{"compound": "P63/mmc MoS2(0001) on R-3c RhF3(01-12)", "method": "r2SCAN+rVV10 with HSE06 band edges", "valence band offset of MoS2 with respect to RhF3 [eV]": 1.95, "conduction band offset of MoS2 with respect to RhF3 [eV]": 0.193}
{"compound": "TbAs (100)/Na2O (110)", "method": "r2SCAN+rVV10", "remark": "this method failed a lab check: work of separation", "work of separation [J m-2]": 1.09}